We ran SOGGA11 on a vanadium-for-Mo substitution (next to 2 S and 4 Te) in TiMo3S2Te6 [Pm] (1 in 6) (remark: doubtful: it includes the strain energy of another functional's geometry) and found that its substitution energy E_sub is -0.26 eV.

We ran DFT-PBEsol on In substituting for Al in ZrNbAlC [P63mc] (1 in 8) and found that its substitution energy E_sub is 0.09 eV.

We ran DFT-PBEsol on the neutral S self-interstitial in Sn4Ge2S3Te3 [Pm] (24-atom cell, from the pure elements) and found that its formation energy E_f is 0.94 eV.

When a neutral missing As atom (next to 3 Al and 1 Ga) in Ga2AlB2As5 [R3m] (30-atom cell, from the pure elements) is calculated with vdW-DF3-opt1 (remark: doubtful: it includes the strain energy of another functional's geometry), the formation energy E_f is 2.11 eV.

We ran hybrid DFT (HSE06) on Pt2Fe3Si2 [C2/m] (remark: doubtful: it relaxed to a cell whose proportions differ from the given one's by over 8%) and found that its atomic volume is 13.5 A^3/atom.

We ran DFT (r2SCAN) on a C-for-N substitution (site 1 of 4) in ordered Sc0.875Al0.125N [Pmmm] (1 in 16) and found that its lattice parameter a is 3.156 Å, its lattice parameter b is 6.295 Å, its length of lattice vector c is 8.952 Å, its ⟨d⟩ from the doped site to its 6 NNs is 2.231 Å and its relative change in volume per atom is 0.809 %.

We ran DFT (r2SCAN) on a neutral Pt-on-Sn antisite in TiPt6Sn [P4/mmm] (32-atom cell, from the pure elements) and found that its formation energy E_f is 1.38 eV.

We ran hybrid DFT (HSE06) on CV2 [Pbcn] (remark: doubtful: it includes the strain energy of another functional's geometry) and found that its formation energy per atom is -0.64 eV atom⁻¹. In experiments on CV2 (phase not stated), the formation enthalpy is -35.4 kcal/mol (298 K).

When F substituting for O in TlSbO3 [R-3] (1 in 18) is calculated with r2SCANh (remark: doubtful), the calculated largest spacing between adjacent energy levels near the Fermi level is 1.591 eV.

We ran DFT-PBEsol on the (0001) surface plane of V3Ru2Fe2 [R-3m] (11.8 Å film) (remark: doubtful) and found that its net magnetization is 0.31 μB per atom.

When the (010) surface of ThZrTiO6 [Cm] (5.8 Å film) is calculated with HISS, the electron affinity χ is 1.79 eV.

When a Mo-for-Fe substitution in FeIr3 [Pm-3m] (25% Mo) is calculated with DFT (r2SCAN), the N(E) within ~0.4 eV of E_F is 0.721 states/eV per atom, the spin polarization P close to the Fermi level is 16.01 %, the total magnetization of the cell is 12.11 μB and the maximum local spin moment is 3.345 μB.